Calculated properties

According to HSE06 on r2SCAN geometries, an O atom (bonded to 3 In and 1 Zn; 2.97 Å from the defect) at an O vacancy holding one H (charge +1; as H on metal; the missing O was bonded to 4 In; nearest metals In at 1.9 Å, In at 2.2 Å, In at 2.5 Å, Zn at 2.9 Å and In at 2.9 Å) in amorphous ternary oxide containing indium and zinc in a mole ratio of 1 to 2 (remark: such values missed their lab check; a learned potential made the glass) has a C_Q (e²qQ/h) of ¹⁷O of 2.76 MHz. At the r2SCAN with semicore states level, an O atom (bonded to 2 Ga and 1 Zn at 1.81 to 2.16 Å) in amorphous Ga-Zn oxide (Ga:Zn = 1:1) (defect-free, quenched sample 1) (remark: such values missed their lab check; a learned potential made the glass) shows a C_Q (e²qQ/h) of ¹⁷O of 4.70 MHz. At the LAK on r2SCAN geometries level, an O atom (of a hydroxyl; neighbours Ga at 1.91 Å (which has 4 O), Ga at 1.95 Å (4 O); H at 0.993 Å; 0.99 Å from the defect) at interstitial H (charge +1; as a hydroxyl; nearest metals Ga at 2.4 Å, Ga at 2.5 Å, Ga at 2.5 Å, Ga at 2.7 Å and In at 3.2 Å) in a-InGaZnO (In:Ga:Zn = 1:3:2) (remark: such values missed their lab check; a learned potential made the glass) shows a C_Q (e²qQ/h) of ¹⁷O of 6.40 MHz and a ηQ of 0.44. According to LAK on r2SCAN geometries, an O atom (bonded to 1 In and 3 Zn; 2.79 Å from the defect) at an O vacancy holding one H (charge +1; as H on metal; the missing O was bonded to 1 In and 3 Zn; nearest metals Zn at 1.9 Å, Zn at 2.0 Å, In at 2.4 Å, Zn at 2.8 Å and Zn at 3.1 Å) in amorphous In-Zn oxide (In:Zn = 1:5) (remark: such values missed their lab check; a learned potential made the glass) has a C_Q (e²qQ/h) of ¹⁷O of 2.90 MHz. At the LAK on r2SCAN geometries level, an O atom (bonded to 2 In and 1 Ga; 2.78 Å from the defect) at an O vacancy holding one H (charge -1; as H on metal; the missing O was bonded to 2 Ga and 1 Zn; nearest metals Zn at 1.7 Å, Ga at 1.7 Å, Ga at 2.9 Å, Ga at 3.5 Å and In at 3.8 Å) in amorphous InGaZnO4 of low density (4.75 g/cm³) (remark: such values missed their lab check; a learned potential made the glass; metals trap two of the electrons, and in HSE06 such forms are almost never as stable as charge +1) shows a C_Q (e²qQ/h) of ¹⁷O of 4.32 MHz. At the HSE06 on r2SCAN geometries level, an O atom (bonded to 2 Ga and 1 Zn; 2.09 Å from the defect) at interstitial H (charge -1; as a hydroxyl; nearest metals Ga at 2.4 Å, Zn at 2.5 Å, Zn at 2.6 Å, Zn at 2.7 Å and Ga at 2.9 Å) in amorphous In-Ga-Zn oxide (In:Ga:Zn = 1:3:6) (remark: such values missed their lab check; a learned potential made the glass; metals trap two of the electrons, and in HSE06 such forms are almost never as stable as charge +1; includes a lasting rearrangement of the glass) shows a C_Q (e²qQ/h) of ¹⁷O of 3.82 MHz. According to DFT (r2SCAN), an O atom (bonded to 1 Ga and 3 Zn; 3.35 Å from the defect) at an O vacancy holding one H (charge +1; as H on metal; the missing O was bonded to 1 In and 2 Zn; nearest metals Zn at 1.8 Å, In at 2.0 Å, Zn at 2.8 Å, Zn at 2.9 Å and Zn at 3.0 Å) in a-InGaZnO (In:Ga:Zn = 1:1:2) (remark: such values missed their lab check; a learned potential made the glass) has a C_Q (e²qQ/h) of ¹⁷O of 3.03 MHz and a ηQ of 0.41. According to HSE06 on r2SCAN geometries, an O atom (of a hydroxyl; neighbours In at 2.18 Å (which has 5 O), In at 2.28 Å (6 O), In at 2.38 Å (5 O); H at 0.977 Å; 0.98 Å from the defect) at interstitial H (charge +1; as a hydroxyl; nearest metals In at 2.6 Å, Ga at 2.6 Å, In at 2.7 Å, Ga at 2.8 Å and In at 2.8 Å) in a-InGaZnO (In:Ga:Zn = 2:1:1) (remark: such values missed their lab check; a learned potential made the glass) has a C_Q (e²qQ/h) of ¹⁷O of -5.73 MHz and a ηQ of 0.50. According to HSE06 on r2SCAN geometries, an O atom (bonded to 4 In; 3.70 Å from the defect) at interstitial H (charge +1; as a hydroxyl; nearest metals Zn at 2.4 Å, Zn at 2.5 Å, In at 2.5 Å, Zn at 2.5 Å and Ga at 2.6 Å) in amorphous In-Ga-Zn oxide (In:Ga:Zn = 5:1:6) (remark: such values missed their lab check; a learned potential made the glass) has a C_Q (e²qQ/h) of ¹⁷O of -2.91 MHz. According to LAK on r2SCAN geometries, an O atom (bonded to 2 In and 2 Zn; 3.01 Å from the defect) at interstitial H (charge +1; as a hydroxyl; nearest metals Zn at 2.2 Å, Ga at 2.4 Å, In at 2.5 Å, In at 2.8 Å and In at 2.9 Å) in a-InGaZnO (In:Ga:Zn = 5:1:3) (remark: such values missed their lab check; a learned potential made the glass) has a C_Q (e²qQ/h) of ¹⁷O of 2.15 MHz. According to HSE06 on r2SCAN geometries, an O atom (of a hydroxyl; neighbours Zn at 2.10 Å (which has 4 O), In at 2.17 Å (5 O), In at 2.27 Å (5 O); H at 1.012 Å; 1.01 Å from the defect) at an O vacancy holding two H (charge +2; as one H on metal and a hydroxyl; the missing O was bonded to 3 In and 1 Zn; nearest metals Zn at 1.9 Å, In at 2.1 Å, In at 2.2 Å, In at 2.4 Å and In at 3.6 Å) in a-InGaZnO (In:Ga:Zn = 4:1:1) (remark: such values missed their lab check; a learned potential made the glass) has a C_Q (e²qQ/h) of ¹⁷O of -3.21 MHz and a ηQ of 0.72. At the DFT (r2SCAN) level, an O atom (bonded to 4 In at 2.18 to 2.26 Å) in a-InGaZnO (In:Ga:Zn = 10:1:1) (sample 2, generated by quenching, no defect introduced) (remark: such values missed their lab check; a learned potential made the glass) shows a C_Q (e²qQ/h) of ¹⁷O of 3.07 MHz and a ηQ of 0.40.